Simulation summary

Q: What does r²SCAN+rVV10 give for SrCd2As2 (P-3m1) (at 300 K)?
A: The a-axis lattice thermal conductivity is 3.5 W m⁻¹ K⁻¹, the κ_lat (b axis) is 3.5 W m⁻¹ K⁻¹ and the lattice thermal conductivity κl in the c direction is 2.7 W m⁻¹ K⁻¹.

Task: estimate the DFT (r2SCAN) result for Mo₂ScO₇F (P2/c).
Answer: frequency of the highest phonon mode 1023 cm⁻¹, highest Γ-point LO phonon wavenumber 1000 cm⁻¹, average phonon frequency ⟨ω⟩ 393 cm⁻¹, Debye temperature θD from the average phonon frequency 753 K, maximum phonon gap width Δω_max 14 cm⁻¹ and zero-point vibrational energy 73.0 meV per atom